Calculated properties

Br in place of one Si atom 0.5 Å below the Si/Ti-terminated C54-TiSi2(131) surface, axes a < b < c, Br relaxes off the site by rev-vdW-DF2 (remark: metastable, as the impurity lies lower away from the site) => Br z-coordinate relative to the top atoms of the clean slab (positive towards vacuum) 1.25 Å, Δr(Br) relative to the lattice site 2.01 Å, shortest d(Br–Ti) 2.71 Å, shortest d(Br–Si) 2.84 Å, Bader charge on Br -0.61 e, greatest distance moved by a host atom 1.17 Å
Br in place of one Si atom 5.0 Å below the Si/Ti-terminated TiSi(210) surface, axes b < c < a by rev-vdW-DF2 => Br z-coordinate relative to the top atoms of the clean slab (positive towards vacuum) -5.06 Å, Δr(Br) relative to the lattice site 0.48 Å, shortest d(Br–Ti) 2.34 Å, shortest d(Br–Si) 2.83 Å, Bader charge on Br -0.87 e, greatest distance moved by a host atom 0.27 Å